{"compound": "Li3MoCl6", "space_group": "P-31c", "method": "r2SCAN+U shifted to the HSE06 gap", "refractive index at 589 nm (across c)": 1.88, "refractive index at 589 nm (along c)": 1.90}